Computed values

| compound | symmetry | system | theory | result |
|---|---|---|---|---|
| ZrTiSi2Se2 | No. 99 | Si_Se^{0} defect (4-fold site), 24-atom supercell | HSE06 | theoretical occupied-unoccupied gap 0.000 eV |
| NbGaF6 | No. 148 | vanadium replacing Nb, on 1 of 4 sublattice sites | DD-PBE0 | theoretical occupied-unoccupied gap 4.383 eV |
| monoclinic MgWO4 | - | Ag_Mg defect, on 1 of 4 sublattice sites | DD-RSH-CAM | theoretical occupied-unoccupied gap 3.300 eV; total spin moment m_s of the cell 1 μB; largest atomic spin magnetic moment 0.664 μB |
| InAsS | No. 11 | P_As defect, on 1 of 8 sublattice sites | r²SCAN | theoretical occupied-unoccupied gap 0.000 eV |
| Ge2Bi3SbTe8 | No. 1 | Te_Bi^{0} defect (site 1 of 3), 28-atom supercell | rVV10 | theoretical occupied-unoccupied gap 0.000 eV |
| Ga3PAsSb | No. 8 | Bi_Sb defect (site 2 of 2), x_Bi = 25% | r²SCAN | theoretical occupied-unoccupied gap 0.000 eV |
| Mg4Pb8Se11I | No. 164 | - | r2SCAN+SOC | theoretical occupied-unoccupied gap 0.000 eV |
| Rb2ThSnS4 | P2/m | neutral S vacancy (next to 2 Sn and 1 Th), 32-atom cell | optB86b-vdW | theoretical occupied-unoccupied gap 0.575 eV |
| Sn3Si3N8 | No. 174 | Bi_Si defect, on 1 of 6 sublattice sites | TASK | theoretical occupied-unoccupied gap 0.000 eV |
| Sn2Ge5Si | No. 156 | - | optB88-vdW | theoretical occupied-unoccupied gap 0.000 eV |
| LaSbO4 | No. 15 | P_O defect (4-fold site), on 1 of 16 sublattice sites | HSE06 | theoretical occupied-unoccupied gap 1.382 eV; total spin moment m_s of the cell 1 μB; largest atomic spin magnetic moment 0.458 μB |
| In2Ga8P5Sb5 | Cm | - | HSE06 | theoretical occupied-unoccupied gap 0.197 eV |